Simulation summary

compound & symmetry & method & E_hull [meV atom⁻¹] & cohesive energy [eV atom⁻¹] & calculated density [g/cm3] \\
\hline
SrYAgS₃ & Pnma & r²SCAN & 29 & 4.79 & 4.55 \\